First-principles data

At the scalar-relativistic LDA level, a free pair of neutral calcium and tin atoms (lowest unrestricted SCF solution located) (remark: unlike r2SCAN's) shows a difference between the numbers of majority- and minority-spin electrons at 0.6 Å of 2 and a difference between the numbers of majority- and minority-spin electrons at 2 Å of 0.00.
At the scalar-relativistic CCSD(T) level, a free pair of neutral beryllium and calcium atoms (lowest unrestricted SCF solution located) (remark: less sure, as one determinant describes the pair poorly; unlike r2SCAN's) shows a difference between the numbers of majority- and minority-spin electrons at 2.6 Å of 0.00.
At the scalar-relativistic LDA level, a free pair of neutral scandium and niobium atoms (lowest unrestricted SCF solution located) (remark: unlike r2SCAN's) shows a difference between the numbers of majority- and minority-spin electrons at 1.8 Å of 2.
According to scalar-relativistic LDA, a free pair of neutral sulfur and scandium atoms (lowest unrestricted SCF solution located) (remark: unlike r2SCAN's) has a difference between the numbers of majority- and minority-spin electrons at 0.7 Å of 3, a difference between the numbers of majority- and minority-spin electrons at 0.8 Å of 1 and a difference between the numbers of majority- and minority-spin electrons at 1.2 Å of 1.
At the scalar-relativistic LDA level, a free pair of neutral germanium and hafnium atoms (lowest unrestricted SCF solution located) (remark: unlike r2SCAN's) shows a difference between the numbers of majority- and minority-spin electrons at 0.35 Å of 0.00 and a difference between the numbers of majority- and minority-spin electrons at 1.3 Å of 0.00.
At the scalar-relativistic r2SCAN level, a free pair of neutral palladium and bismuth atoms (lowest unrestricted SCF solution located) shows a difference between the numbers of majority- and minority-spin electrons at 0.4 Å of 1, a difference between the numbers of majority- and minority-spin electrons at 0.45 Å of 1, a difference between the numbers of majority- and minority-spin electrons at 0.5 Å of 1, a difference between the numbers of majority- and minority-spin electrons at 0.7 Å of 1, a difference between the numbers of majority- and minority-spin electrons at 0.8 Å of 1 and a difference between the numbers of majority- and minority-spin electrons at 0.9 Å of 1.
At the scalar-relativistic LDA level, a free pair of neutral titanium and tellurium atoms (lowest unrestricted SCF solution located) (remark: unlike r2SCAN's) shows a difference between the numbers of majority- and minority-spin electrons at 1.1 Å of 0.00, a difference between the numbers of majority- and minority-spin electrons at 1.3 Å of 2 and a difference between the numbers of majority- and minority-spin electrons at 1.4 Å of 2.
According to scalar-relativistic r2SCAN, a free pair of neutral aluminum and copper atoms (lowest unrestricted SCF solution located) has a difference between the numbers of majority- and minority-spin electrons at 1.2 Å of 2, a difference between the numbers of majority- and minority-spin electrons at 1.3 Å of 2, a difference between the numbers of majority- and minority-spin electrons at 1.4 Å of 2, a difference between the numbers of majority- and minority-spin electrons at 1.5 Å of 0.00, a difference between the numbers of majority- and minority-spin electrons at 1.6 Å of 0.00 and a difference between the numbers of majority- and minority-spin electrons at 1.8 Å of 0.00.
According to scalar-relativistic Hartree-Fock, a free pair of neutral technetium and palladium atoms (lowest unrestricted SCF solution located) (remark: unlike r2SCAN's) has a difference between the numbers of majority- and minority-spin electrons at 0.45 Å of 5, a difference between the numbers of majority- and minority-spin electrons at 0.6 Å of 5, a difference between the numbers of majority- and minority-spin electrons at 0.7 Å of 5 and a difference between the numbers of majority- and minority-spin electrons at 0.8 Å of 5.
According to scalar-relativistic MP2, a free pair of neutral scandium and barium atoms (lowest unrestricted SCF solution located) (remark: less sure, as one determinant describes the pair poorly; unlike r2SCAN's) has a difference between the numbers of majority- and minority-spin electrons at 2.4 Å of 1.
At the scalar-relativistic PBE0 level, a free pair of neutral lithium and copper atoms (lowest unrestricted SCF solution located) (remark: unlike r2SCAN's) shows a difference between the numbers of majority- and minority-spin electrons at 0.35 Å of 0.00, a difference between the numbers of majority- and minority-spin electrons at 0.4 Å of 0.00, a difference between the numbers of majority- and minority-spin electrons at 0.45 Å of 0.00 and a difference between the numbers of majority- and minority-spin electrons at 0.5 Å of 0.00.
According to scalar-relativistic LDA, a free pair of neutral chlorine and tantalum atoms (lowest unrestricted SCF solution located) (remark: unlike r2SCAN's) has a difference between the numbers of majority- and minority-spin electrons at 1.8 Å of 2 and a difference between the numbers of majority- and minority-spin electrons at 2 Å of 2.
According to scalar-relativistic CCSD(T), a free pair of neutral krypton and zirconium atoms (lowest unrestricted SCF solution located) (remark: unlike r2SCAN's) has a difference between the numbers of majority- and minority-spin electrons at 2.6 Å of 2, a difference between the numbers of majority- and minority-spin electrons at 2.8 Å of 2 and a difference between the numbers of majority- and minority-spin electrons at 3 Å of 2.
At the scalar-relativistic Hartree-Fock level, a free pair of neutral zinc and cadmium atoms (lowest unrestricted SCF solution located) (remark: unlike r2SCAN's) shows a difference between the numbers of majority- and minority-spin electrons at 0.45 Å of 2, a difference between the numbers of majority- and minority-spin electrons at 1 Å of 4, a difference between the numbers of majority- and minority-spin electrons at 1.5 Å of 2, a difference between the numbers of majority- and minority-spin electrons at 1.6 Å of 2 and a difference between the numbers of majority- and minority-spin electrons at 1.8 Å of 2.
According to scalar-relativistic r2SCAN, an isolated pair of neutral Fe and Rh atoms (lowest electronic state found, spin-unrestricted) has a difference between the numbers of majority- and minority-spin electrons at 0.6 Å of 1, a difference between the numbers of majority- and minority-spin electrons at 0.7 Å of 3, a difference between the numbers of majority- and minority-spin electrons at 0.8 Å of 3, a difference between the numbers of majority- and minority-spin electrons at 0.9 Å of 3, a difference between the numbers of majority- and minority-spin electrons at 1 Å of 1 and a difference between the numbers of majority- and minority-spin electrons at 1.1 Å of 1.
At the scalar-relativistic r2SCAN level, a free pair of neutral zinc and osmium atoms (lowest unrestricted SCF solution located) shows a difference between the numbers of majority- and minority-spin electrons at 1.4 Å of 2, a difference between the numbers of majority- and minority-spin electrons at 1.5 Å of 2, a difference between the numbers of majority- and minority-spin electrons at 1.6 Å of 2, a difference between the numbers of majority- and minority-spin electrons at 1.8 Å of 4, a difference between the numbers of majority- and minority-spin electrons at 2 Å of 4 and a difference between the numbers of majority- and minority-spin electrons at 2.2 Å of 4.